First-principles data

| Compound | Case | Method | Remark | Result |
|---|---|---|---|---|
| amorphous InGaZnO4 (cooled at 3 K/ps) | O atom (neighbours Ga at 2.00 Å (which has 5 O), Zn at 2.10 Å (4 O), In at 2.14 Å (5 O), In at 2.43 Å (6 O); 1.91 Å from the defect) at an O vacancy (charge +2; the missing O was bonded to 2 In and 2 Ga; nearest metals Ga at 2.0 Å, Ga at 2.3 Å, In at 2.5 Å, In at 2.5 Å and Ga at 3.0 Å) | LAK on r2SCAN geometries | such values missed their lab check; a learned potential made the glass | C_Q (e²qQ/h) of ¹⁷O 2.03 MHz; asymmetry η$_Q$ of the quadrupole coupling tensor 0.41 |
| hydroxylated α-cristobalite SiO$_2$(101) with 4.9 single silanols per nm² | etch step (*O)2(*S)SiF + HF(g) + H2O(g) → (*O)(*S)SiF2 + *OH + H2O(g) (HF breaking the Si-O back bond, with H2O as the proton's relay; S in place of one of the site's O neighbours), 1.63 nm² cell | RPBE//r2SCAN+rVV10 | r2SCAN+rVV10 missed its lab check on barriers | intrinsic activation energy (relative to the adsorbed reactant) 1.51 eV; transition state energy with respect to the separated reactants 0.91 eV; reverse activation energy from the adsorbed products 0.49 eV |